Calculated properties

At the PET-OMat-S (machine-learned potential) level, tetragonal Ir1 Pd1 Pt2 (P4/mmm) shows a bulk modulus B<sub>0</sub> of 230 GPa.
According to PBEsol, tetragonal Mn2 Sc1 Si2 (I4/mmm) (in the DyMn<sub>2</sub>Si<sub>2</sub> lattice) has a lowest optical-branch frequency at the BZ center (negative for an imaginary mode) of 160.8 cm⁻¹.
According to PBEsol, CdZn3Se4 (R3m) (at 3 GPa) (remark: without LO-TO splitting) has a maximum zone-center phonon frequency (no LO-TO splitting) of 249 cm⁻¹.
At the r2SCAN level, orthorhombic Au5 Ru1 (Cmmm) shows a ρ<sub>calc</sub> of 17.52 g cm⁻³, an average nearest-neighbour interatomic distance of 2.830 angstrom, a lattice parameter a of 4.224 angstrom, a cell parameter along the b axis of 11.85 angstrom, a unit-cell edge length c of 4.111 angstrom and an average of the 12 shortest interatomic distances from the Ru site of 2.883 angstrom.
According to r2SCAN, Sn2Mn2S3Te (Pm) has a computed direct gap E<sub>g</sub>,dir of 1.277 eV.
According to HSE06, Ir3In (Pm-3m) (on the lattice of Pt3In) has a mean density of states in a window of roughly ±0.2 eV centred on E<sub>F</sub> of 0.683 states/eV per atom.
At the r2SCAN level, HfCoNiSi3 (R3m) (-1% biaxial strain in the (0001) plane) shows a V/N of 14.3 Å^3/atom.
According to r2SCAN, triclinic La5 O12 Sc2 Y1 (P1) has a maximum zone-centre vibrational frequency of the computational cell of 578.0 cm⁻¹ and an energy relative to the composition-weighted average of Y<sub>3</sub>ScO<sub>6</sub> and La<sub>3</sub>ScO<sub>6</sub> in their R-3 forms of 7.411 meV atom⁻¹.
At the PBEsol level, orthorhombic O5 Ta2 (Cmmm) (biaxially strained by +2.4% in the (010) plane) shows an E(ε) − E(0) of 24.51 meV atom⁻¹ and an average in-plane stress (tensile positive) of 11.43 GPa.
At the PET-OMat-S (machine-learned potential) level, orthorhombic Al3 Ga1 N3 P1 (Amm2) (under an applied pressure of 10 GPa) shows a V/N of 12.2 Å^3/atom.
At the PBEsol level, tetragonal Hf1 P1 S1 (P4/nmm) shows a computed bandgap energy of 0.00 eV.
According to PET-MAD-S 1.6 (machine-learned potential), monoclinic Br1 C2 N2 Na1 (C2/m) (remark: without LO-TO splitting) has a maximum zone-center phonon frequency (no LO-TO splitting) of 2192 cm⁻¹.